compound & case & method & remark & result \\
\hline
gaseous HONO & name: nitrous acid & ωB97X-D3(BJ) & - & bond length between O and H 0.978 Å; shortest distance between bonded nitrogen and oxygen atoms 1.177 Å; longest N-O bond 1.367 Å \\
amorphous In-Ga-Zn-O (In:Ga:Zn = 1:3:6) & 13 non-hydroxyl O atoms (those within 4 Å of the defect) at interstitial H (charge -1; as a hydroxyl; nearest metals Zn at 2.4 Å, Ga at 2.4 Å, Zn at 2.6 Å, Ga at 2.9 Å and Zn at 3.2 Å) & r2SCAN & not checked against measurements; a learned potential made the glass; it may ionize in a larger cell; metals trap two of the electrons, and in HSE06 such forms are almost never as stable as charge +1; without the cell's charged background, about 0.2 eV higher per unit of positive charge & mean initial-state ΔE$_B$(O 1s) relative to the same atoms with no defect -0.33 eV \\
CH$_3$C(CH$_2$)CH$_2$/Ru(0001) & - & r2SCAN+rVV10//rev-vdW-DF2 & the same calculation in rev-vdW-DF2 missed its lab check & formation energy ΔE$_f$ with respect to gaseous CH$_4$ and H$_2$ 2.08 eV \\
Mg-decorated bcc Mo Σ11(332)[1$\bar{1}$0] symmetric tilt GB & on Mo sites, solute coverage 4.3 atoms/nm² & PBEsol + Landauer transport & the same calculation in r2SCAN missed its lab check on pure metals' clean boundaries; the solute changed the boundary's structure; may not be converged & Δγ$_{GB}$ (specific resistance change from the clean GB) -0.029 fΩ m²; specific resistance 0.856 fΩ m²; mean electron reflection probability 51.6 %; G/A (Landauer) 0.6029 ×10¹⁵ S/m² \\
silicon (space group Fd-3m) substitutionally doped with germanium to 9.2×10²⁰ atoms/cm³ (1.85 atomic percent) & neutral dopants arranged periodically, fixed undoped r2SCAN cell, without spin-orbit interaction & HSE06 on r2SCAN geometries & this method missed its lab check & computed doping-induced band gap change between the host-like band edges -0.008 eV \\
W (110), bare & reaction OctPO3H2 → C8H18O3P* + H* (by O-H scission; OctPO3H2 = octylphosphonic acid), supercell area of 1.48 nm² & optB88-vdW//r2SCAN+rVV10 & not checked against measurements & reaction energy before product desorption, relative to the separated reactants -3.84 eV \\
Si–Br cleavage through HF-assisted water attack on SiH$_3$-Br in aqueous solution & 1 M etchant, 3 more waters treated explicitly, associative channel & DLPNO-CCSD(T)/CBS//B3LYP-D4 plus ωB97M-V/SMD solvation & this method missed its lab check; the change with temperature is unreliable; rough, as its top isn't a saddle & log10 of the pseudo-first-order Eyring rate constant per bond in s⁻¹ at 80 °C and 1 mol/L etchant 6.9 \\
SiOCH model surface of methylated a-SiO$_2$ (2.8 Si-CH$_3$/nm², 1.4 OH/nm²) & reaction O-H* + MoF6 → O-MoF5* + HF, supercell area 1.45 nm², p$_{gas}$ = 10 Pa & transition-state theory on optB88-vdW//r2SCAN+rVV10 & r2SCAN+rVV10 missed its lab check on sticking probabilities; one patch of a glass that a learned potential made; the slab may have a lower form & base-10 logarithm of the per-site net rate in s⁻¹ at 150 °C, assuming no competing reactions -4.7; base-10 logarithm of the per-site net rate in s⁻¹ at 250 °C, assuming no competing reactions -3.9; base-10 logarithm of the per-site net rate in s⁻¹ at 350 °C, assuming no competing reactions -3.3; base-10 logarithm of the per-site net rate in s⁻¹ at 450 °C, assuming no competing reactions -2.9 \\
cleavage of the HfH$_3$–H bond in gas-phase HfH$_4$ & - & B2GP-PLYP-D3(BJ)//ωB97X-D3(BJ) & not checked against measurements & bond dissociation energy at 0 K 3.31 eV \\
substitutional nitrogen impurity (N_O) in low-density (5.24 g cm⁻³) amorphous InGaZnO$_4$ & on the site of the oxygen atom that had bonds of 1.91, 1.95 and 2.17 Å to Ga, Zn and In, E$_F$ at the bottom of the conduction band, with respect to ½N$_2$ and ½O$_2$ & DD-PBE0 & a learned potential made the glass; not checked against measurements, and a related check on crystals missed; one site in one model & E^f (q = +1) 6.82 eV; E^f (q = -1) 2.85 eV \\
a-In$_2$O$_3$ & O atom (bonded to 4 In; to 3 In without the defect; 3.78 Å from the defect) at an O vacancy holding two H (charge 0; as two H on metals; the missing O was bonded to 4 In; nearest metals In at 1.8 Å, In at 2.4 Å, In at 2.5 Å, In at 3.1 Å and In at 3.7 Å) & LAK on r2SCAN geometries & such values missed their lab check; a learned potential made the glass & electric quadrupole coupling constant C_Q of the O-17 nucleus -1.79 MHz \\
single Rh atom on freestanding pristine monolayer PtSe$_2$ in the 1T phase & - & RPBE on r2SCAN+rVV10 geometries & not checked against measurements; may not be converged & trans-sheet penetration energy barrier measured from the deepest adsorption or binding site 1.62 eV \\
reaction CoCp(CO)2(g) + 2 AlH(CH3)2(g) → CoAl(s) + AlCp(g) + 1/2 C2H4(g) + 2 CO(g) + 3 CH4(g) & - & rev-vdW-DF2 & this method missed its lab check, putting depositions too far uphill & electronic energy of reaction -1.14 eV; reaction free energy at 200 °C with each gas at 1 bar -2.71 eV; reaction free energy at 300 °C with each gas at 1 bar -3.06 eV; reaction free energy at 400 °C with each gas at 1 bar -3.38 eV \\
the gas-phase dissociation Si(NSi2H6)⁺ → Si⁺ + NSi2H6 & - & ωB97M-V//ωB97X-D3(BJ) & not checked against measurements & fragmentation energy at 0 K 6.28 eV \\
3R-indium monoselenide & K in an interstitial position & r2SCAN+rVV10 & this charge state isn't settled & nearest-neighbor K-Se distance (charge state +1) 2.94 Å \\
gaseous AlFBr & name: bromofluoroaluminium & ωB97M-V without VV10//ωB97X-D3(BJ) & - & total dipole moment 1.80 D \\